compound	symmetry	theory	result
Ga$_2$Zn$_5$Pt$_4$	P2/m, monoclinic	r2SCAN	interband ε2 (0.5 eV) 72; interband ε2 (0.75 eV) 39; interband ε2 (1 eV) 29; interband ε2 (1.25 eV) 25; interband ε2 (1.5 eV) 16; interband ε2 (2 eV) 9.5
RuTiZr	P4/nmm, tetragonal	r2SCAN	mean interband ε2 from 800 to 2500 nm 35
GaAgLa	Imm2, orthorhombic	r2SCAN	bulk modulus 66 GPa
Cu$_2$LaBaO$_5$	P4/mmm, tetragonal	HSE06	sizes of the largest moments within atomic spheres (Cu) 0.80 μB; sizes of the largest moments within atomic spheres (O) 0.39 μB
PtCs$_2$I$_2$Br$_4$	I4/mmm, tetragonal	HSE06	computed band gap 1.4 eV
La$_5$CS$_4$	I4/m, tetragonal	r2SCAN	plasma frequency 4.42 eV; rms Fermi velocity 6.81 ×10⁵ m/s; resistivity times mean free path 17.5 ×10⁻¹⁶ Ω m²; lowest plasma frequency 4.24 eV; highest plasma frequency 4.77 eV; resistivity times mean free path along best axis 15.1 ×10⁻¹⁶ Ω m²
Ta$_3$RuRb$_2$O$_{12}$	R-3m, rhombohedral	r2SCAN	magnetisation 0.042 T
Pb$_2$LiRbCl$_6$	R3, rhombohedral	r²SCAN+rVV10	electrons per atom (filled shells, Rb 4p) 6.0; band centre from the valence band top (filled shells, Rb 4p) -9.42 eV; electrons per atom (filled shells, Pb 6s) 2.0; band centre from the valence band top (filled shells, Pb 6s) -6.21 eV; electrons per atom (filled shells, Pb 6p) 1.2; electrons per atom (filled shells, Cl 3p) 5.6
K$_3$H$_3$F$_2$S$_2$O$_8$	C2, monoclinic	r2SCAN	electron density of states mass 0.55 m_e; effective density of conduction states at 300 K 1e+19 per cm³; distance to the next conduction band 1.41 eV; hole density of states mass 30 m_e; effective density of valence states at 300 K 4.2e+21 per cm³; distance to the next valence band 0.00 eV
monoclinic PbN2Cl2	C2/m, No. 12	r²SCAN+rVV10	electron mass within layers 0.46 m_e; electron density of states mass 0.97 m_e; effective density of conduction states at 300 K 2.4e+19 per cm³; distance to the next conduction band 1.69 eV; hole mass 2.6 m_e; hole mass within layers 1.8 m_e
Rb2GeO2S	P-1	r2SCAN	volume 24 Å³ per atom
Ti4N3	R-3m	r2SCAN	unscreened plasma energy of free electrons 3.60 eV; least unscreened plasma energy over polarisations 3.35 eV; lowest plasmon 11.98 eV; plasmonic quality −ε1/ε2 at 633 nm 0.47; sunlight absorbed by an opaque piece 39 %; daylight through a 10 nm film 31 %
NbFrOBr$_4$	C2, monoclinic	r²SCAN+rVV10	energy above hull 10 meV/atom; density 5.13 g/cm³; formation energy with spin-orbit coupling -1.705 eV/atom
Ti2MoNi	P4/mmm	r2SCAN	bulk modulus 171 GPa
Ti5Mn4	P-3m1	r2SCAN	resistivity times mean free path along worst axis 18.5 ×10⁻¹⁶ Ω m²; spin polarisation of current -3 %
C$_8$H$_7$Br$_2$NO	P2$_1$/c, monoclinic	r2SCAN	r2SCAN gap without the coupling 2.22 eV